Calculated properties

Within SevenNet-l3i5 (machine-learned potential), Ag₂CMg₂O in R3m (+0.8% biaxial strain in the (0001) plane) is found to have a volume per atom of 16 A^3/atom.